Benchmark for LaS2 (P4/nmm)

Lattice constant c. Calculations give 8.188 Å with PBEsol. In the lab it is 8.176 Å (Cu2Sb type) and 8.19 Å (tetragonal (pseudocubic)).

Lattice constant a. Calculations give 3.988 Å with PBEsol. Experiment gives 4.147 Å (Cu2Sb type) and 4.09 Å (tetragonal (pseudocubic)).